First-principles data

Within r²SCAN+U with the gap of HSE06, with independent particles, K2CrO3 [Cmc21] is found to have a film's extinction coefficient k at 248 nm of 0.17 and a film's refractive index n at 248 nm of 1.72. C2GaZr4 [Cmcm] was studied in DFT (r2SCAN), where its net moment equals 0.00 μB/atom. Within harmonic phonons in HSE06 (as a correction to r²SCAN's), CdGeLi2S4 [Pmn21] is found to have a root-mean-square displacement of Ge along one axis at 298 K by HSE06 of 0.0997 Å and a mean frequency of Ge's vibrations by HSE06 of 216 cm⁻¹. Ba2Bi2O7Rb [I4/mmm] was studied in DFT (r2SCAN), where its calculated band gap equals 0.00 eV.